Computed values

compound & space group & system & method & result & measured \\
\hline
Zr2PbN & P63/mmc, #194 & - & r²SCAN+rVV10 & volume 17.7 Å³ per atom & - \\
Sr2ZnS3 & Pnma, #62 & - & r2SCAN & formation energy from the elements -1.94 eV per atom & - \\
CuTi6N4 & Cmcm, #63 & - & r2SCAN & volume 11.1 Å³ per atom & - \\
Heusler ScAg2In & - & - & r2SCAN & mass density 8.14 g cm⁻³; energy relative to competing phases -34 meV/atom; atomization energy per atom 3.37 eV per atom; N(EF) 0.38 per eV per atom & - \\
Rb2Sb4S7 & P21/c, #14 & - & r2SCAN & bulk modulus K 17 GPa & - \\
SrCu2O2 & I41/amd, #141 & - & HSE06 & calculated smallest valence-to-conduction band separation at the same k-point 3.19 eV & band gap 3.3 eV (298 K) \\
sillenite Bi12GeO20 & - & - & r²SCAN+rVV10 & Wulff shape elongation 1; flatness of the equilibrium crystal shape 1; percentage area of the main crystallographic form in the equilibrium habit 36 %; area-weighted mean surface energy from the Wulff construction 0.77 J m⁻²; formation energy of a 5 nm nanoparticle -1.335 eV per atom; sphericity (Wulff construction) 0.98 & - \\
Mn5Si3-type Ti5Si3(10-12) slab & - & - & r2SCAN & specific surface energy 2.14 J m⁻² & - \\
Cs3AuSn4 & Pmmn, #59 & - & r2SCAN & bulk modulus K 15 GPa & - \\
Ti16MnC8As7 & P-6m2, #187 & no spin & r2SCAN & formation energy from the elements -0.88 eV per atom & - \\
HoFe6Ga6(010) slab & Immm, #71 & - & RPBE & COOH adsorption energy using the revised PBE functional of Hammer, Hansen and Nørskov -0.61 eV; HCOO adsorption energy using the revised PBE functional of Hammer, Hansen and Nørskov -2.38 eV; COOH adsorption energy minus HCOO adsorption energy using the RPBE functional 1.770 eV & - \\
Li2NiSiO4 & Pmn21 & neutral O vacancy, O-rich & r²SCAN+U & energy of formation 5.76 eV & - \\